amorphous Al₂O₃ with 7.2×10¹⁴ OH/cm², reaction iPrOH → OiPr* + H* (by O-H scission; iPrOH = isopropanol), simulation cell cross-section 1.11 nm² / r2SCAN+rVV10 (remark: one patch of a glass that a learned potential made; the slab has a lower form) / atoms-in-molecules (AIM) charge of the reacting Al atom at the transition state: 2.60 e / atoms-in-molecules (AIM) charge of the reacting H atom at the transition state: 0.64 e